Computed values

Mo3N4 (P4/mmm); DFT (r2SCAN); magnetic moment: 0.0 μB per atom
MnMo2O4 (Fd-3m); r2SCAN+U (remark: the magnetic order is undecided); magnetic moment: 0.0 μB per atom
Sr2Ca2MnFeNb2O11F (Cc); DFT (r2SCAN); magnetic moment: 0.0 μB per atom
CoSnO4 (Cmcm); r2SCAN+U+rVV10; formation energy: -1.2 eV per atom
Ag2TaNbTe5 (P-1); r2SCAN+rVV10; formation energy: -0.3 eV per atom
Cs15Bi(PO4)4Se4 (P1); hybrid DFT (HSE06); calculated least direct gap: 2.09 eV; calculated band gap with spin-orbit coupling: 2.13 eV
LaTaON2(100) surface (Ima2); r2SCAN+rVV10; surface energy: 1.8 J/m²
Ba3WP4 (Pnma); DFT (r2SCAN); density: 5.06 g/cm³; cohesive energy: 4.55 eV/atom
Ba2Sc2Se5 (P-3m1); DFT (r2SCAN); volume: 30 Å³ per atom
MgZnTe2 (Pna21), light: 405, lifetime: 1, gap: HSE06, bands: semilocal; HSE06, with r2SCAN's spin-orbit correction; calculated band gap in the cell: 2.48 eV
BiTe2 (P-1), no spin; r2SCAN+rVV10; volume: 35 Å³ per atom
WMo2N6 (P-62m); DFT (r2SCAN); formation energy: -0.4 eV per atom
FeF3 (P6322); r2SCAN+U; density: 3.98 g/cm³; vs experiment: FeF3 (hexagonal): density 3.52 g/cm³
Ni3Mo2N4 (R-3m); DFT (r2SCAN) (remark: the magnetic order is undecided); largest atomic moment: 0.37 μB; magnetisation: 0.13 T; size of the spin polarisation at Fermi level: 68 %; lead of parallel spins over the best other order: 0.0 meV per magnetic atom
Cs2HgS (Fm-3m); AFQMC on cohesion (with the RPA's size correction); cohesive energy by AFQMC: 2.11 eV per atom; share of the cohesive energy that comes from correlation: 55 %
Bi (I41/amd); DFT (PBEsol); density: 10.80 g/cm³; energy above competing phases: 28 meV/atom; states at Fermi level: 0.46 per eV per atom; vs experiment: Bi (rhombohedral, R-3m): density 9.8 g/cm³ (298 K)
MnRuO3(SO4) (P-1); r2SCAN+U+rVV10; volume: 12 Å³ per atom
W5Si3 (I4/mcm), (101) surface; DFT (r2SCAN); surface energy: 2.3 J/m²
Co3MoN4 (P-43m); DFT (r2SCAN); energy above competing phases: 85 meV/atom; states at Fermi level: 0.07 per eV per atom
LuOs2Sn (Fm-3m); DFT (r2SCAN); magnetic moment: 0.0 μB per atom
half-Heusler MnNiSb; DFT (r2SCAN); shear modulus: 57 GPa; Young's modulus: 145 GPa
Hf2GeO6 (P21/c); DFT (r2SCAN); formation energy: -3.1 eV per atom
Ni3TiTe5 (P21/m); r2SCAN+rVV10 (remark: the magnetic order is undecided); magnetic moment: 0.0 μB per atom
Fe4AlGeO8 (P213); DFT (r2SCAN); volume: 10 Å³ per atom